Simulation summary

| compound | case | functional | remark | result |
|---|---|---|---|---|
| gas-phase reaction HF + Si(NH2)(OSiH3)3 → NH3 + SiF(OSiH3)3 | second reactant: a molecular model of an amino group on oxide; surface modeled: silicon oxynitride | transition-state theory with Eckart tunneling on PBE0-D3(BJ)//ωB97X-D3(BJ) | not checked against measurements; overstated, as the saddle lies below the reactants | log₁₀ of the rate coefficient in cm³ molecule⁻¹ s⁻¹ at 100 °C in the high-pressure limit -16.6; log₁₀ of the rate coefficient in cm³ molecule⁻¹ s⁻¹ at 200 °C in the high-pressure limit -16.2; log₁₀ of the rate coefficient in cm³ molecule⁻¹ s⁻¹ at 300 °C in the high-pressure limit -15.9; log₁₀ of the rate coefficient in cm³ molecule⁻¹ s⁻¹ at 400 °C in the high-pressure limit -15.7 |
| a regular As-As bond near the interface of Al2O3 on As-terminated In0.5Ga0.5As(001) | 1.2 Å into the In0.5Ga0.5As from interface 1, the upper As-terminated (001) face of In0.5Ga0.5As against Al2O3, total charge 0, reaction: among the atoms of As-As + H2O, a step that breaks As-Al and O-H and forms As-H | HSE06 | one path at one site in one model; a more direct path may be much lower; not checked against measurements | saddle-point energy relative to the neutral site and H₂O at infinite separation 0.46 eV |